According to DFT-PBEsol, PbSr3S4 (P4/mmm) has a formation energy of -1.79 eV per atom.
At the DFT-r2SCAN level, SnMgPb3Te5 (R3m) shows a formation energy of -0.54 eV per atom.
According to BEEF-vdW, Bi2PdBaO6 (R3) has a formation energy of -1.31 eV per atom.
At the r²SCAN+SOC level, Pt5Sn2 (P4/mmm) shows a formation energy of -0.33 eV per atom.
At the DFT-PBEsol level, TaMoPtNi (Pmmm) shows a formation energy of -0.34 eV per atom.
According to vdW-DF3-opt2, ordered Sr0.5Ca0.5F (R-3m) has a formation energy of -3.01 eV per atom.
According to r²SCAN+D3(BJ)-ATM, Na4Ag2Br5Cl (Cmmm) (remark: doubtful: it includes the strain energy of another functional's geometry) has a formation energy of -1.51 eV per atom.
According to PET-OMat-S+D3(BJ) (machine-learned potential), Zn2MgSeTe2 (P3m1) has a formation energy of -0.58 eV per atom.
At the DFT (LDA) level, ordered Mg0.5Cd0.5Te (Amm2) (remark: doubtful: it includes the strain energy of another functional's geometry) shows a formation energy of -0.51 eV per atom.
According to DFT-HSE06, RuCaBa2S6 (I4/m) has a formation energy of -1.36 eV per atom.
According to DFT-HSE06, ScFe2CrN (P4/mmm) (remark: doubtful) has a formation energy of -0.13 eV per atom.
At the PET-OMAD-S+D3(BJ) (machine-learned potential) level, CuAlCl4 (I-4) (remark: doubtful: it relaxed to a cell whose proportions differ from the given one's by over 8%) shows a formation energy of -1.21 eV per atom.
According to DFT-r2SCAN, Pt2Zr (Immm) has a formation energy of -1.09 eV per atom.
At the r²SCAN+rVV10 level, Pd3TeS2Se3 (P3m1) (remark: doubtful: it includes the strain energy of another functional's geometry) shows a formation energy of -0.30 eV per atom.
At the PET-OMat-S (machine-learned potential) level, In2BaP2 (P63/mmc) shows a formation energy of -0.58 eV per atom.
At the MACE-MPA-0 (machine-learned potential) level, Na2CN2 (C2/m) shows a formation energy of -0.54 eV per atom.